Calculated properties

* monoclinic ZnCdSSe (space group Cm), biaxial ε∥ = +0.5%, (001) plane: r2SCAN energy relative to the unstrained cell 0.317 meV/atom, mean in-plane stress, positive in tension 0.419 GPa
* zircon-type lutetium vanadate (space group I41/amd), under uniaxial strain of +2.4% in the [001] direction: r2SCAN+D3(BJ)-ATM+SOC energy relative to the unstrained cell 5.793 meV/atom, uniaxial stress, positive in tension 5.946 GPa
* tetragonal Cu2InGaTe4 (space group I-42m), (001) plane strained biaxially by +1.5%, remaining dimensions unchanged: N12 energy relative to the unstrained cell 3.548 meV/atom, mean in-plane stress, positive in tension 1.481 GPa
* Rb2SrCd2S4 (space group C2/m), -1% biaxial strain in the (001) plane: r2SCAN+D3(BJ) energy relative to the unstrained cell 1.244 meV/atom, mean in-plane stress, positive in tension -0.717 GPa
* tetragonal Cd2ZnSeTe2 (space group I-4m2), [001], [100] shear strain component = +3.6%: r2SCAN+D3(BJ)-ATM energy relative to the unstrained cell 2.942 meV/atom, shear stress 0.862 GPa
* cubic barium difluoride, biaxial ε∥ = -1.6%, (110) plane: r2SCAN energy relative to the unstrained cell 3.874 meV/atom, mean in-plane stress, positive in tension -1.672 GPa
* In4BiSb3 (space group P-43m), +0.8% uniaxial strain along [001]: vdW-DF2 energy relative to the unstrained cell 0.140 meV/atom, uniaxial stress, positive in tension 0.165 GPa
* Cd3Zn3S2Te4 (space group P3m1), +2.25% shear strain between [1-100] and [0001]: LDA energy relative to the unstrained cell 0.660 meV/atom, shear stress 0.348 GPa
* zinc-blende AlP (space group F-43m), -1% uniaxial strain along [110]: PBEsol+D3 energy relative to the unstrained cell 0.801 meV/atom, uniaxial stress, positive in tension -1.242 GPa
* AgCd2InS4 (space group I-42m), -1.5% biaxial strain in the (001) plane: PBEsol energy relative to the unstrained cell 1.666 meV/atom, mean in-plane stress, positive in tension -0.739 GPa
* Ba2Bi3 (space group Immm), +2% biaxial strain in the (001) plane, other dimensions held: MACE-MPA-0 (machine-learned potential) energy relative to the unstrained cell 8.274 meV/atom, mean in-plane stress, positive in tension 1.596 GPa
* orthorhombic InSnF5 (space group Immm), biaxial ε∥ = -1.5%, (001) plane: AM05 energy relative to the unstrained cell 3.122 meV/atom, mean in-plane stress, positive in tension -1.707 GPa
* rhombohedral Pb3SnO6 (space group R-3), under uniaxial strain of -1% in the [11-20] direction: LDA energy relative to the unstrained cell 0.617 meV/atom, uniaxial stress, positive in tension -1.408 GPa
* orthorhombic ordered GaP0.8Sb0.2 (space group Imm2), biaxial ε∥ = +0.5%, (100) plane: PBEsol energy relative to the unstrained cell 0.560 meV/atom, mean in-plane stress, positive in tension 0.828 GPa
* tetragonal BaGaAlSe4 (space group P4/nbm), biaxial ε∥ = +0.75%, (001) plane: rev-vdW-DF2 energy relative to the unstrained cell 0.542 meV/atom, mean in-plane stress, positive in tension 0.437 GPa
* tetragonal Ag2CdSiSe4 (space group I-42m), +1% strain along the [001] axis, no transverse cell relaxation: r2SCAN energy relative to the unstrained cell 0.544 meV/atom, uniaxial stress, positive in tension 0.675 GPa
* cubic zinc dioxide (space group Pa-3), biaxial ε∥ = +0.5%, (110) plane: r2SCAN energy relative to the unstrained cell 0.410 meV/atom, mean in-plane stress, positive in tension 1.358 GPa
* tetragonal BaO2 (space group I4/mmm), -0.75% uniaxial strain along [001]: PBEsol energy relative to the unstrained cell 0.392 meV/atom, uniaxial stress, positive in tension -1.075 GPa
* IrPtSn4 (space group P4/mmm), +1.6% biaxial strain in the (001) plane: r2SCAN+SOC (remark: doubtful) energy relative to the unstrained cell 4.908 meV/atom
* orthorhombic Al2NP (space group Pmc21), biaxial ε∥ = -3%, (010) plane: PBEsol energy relative to the unstrained cell 19.30 meV/atom, mean in-plane stress, positive in tension -7.011 GPa
* orthorhombic BaSi6N8O (space group Imm2), biaxial ε∥ = -3.6%, (001) plane: r2SCAN+rVV10+SOC energy relative to the unstrained cell 44.90 meV/atom, mean in-plane stress, positive in tension -17.48 GPa
* orthorhombic BaYCuS3 (space group Cmcm), [001], [010] shear strain component = +3.38%: r2SCAN+D3(BJ) energy relative to the unstrained cell 1.327 meV/atom, shear stress 0.566 GPa
* tetragonal Cs2MgH4 (space group I4/mmm), under uniaxial strain of -1.6% in the [100] direction: PBEsol energy relative to the unstrained cell 0.540 meV/atom, uniaxial stress, positive in tension -0.584 GPa
* rhombohedral dibismuth triselenide, -4.5% strain along the [0001] axis, no transverse cell relaxation: rVV10 energy relative to the unstrained cell 10.48 meV/atom, uniaxial stress, positive in tension -2.701 GPa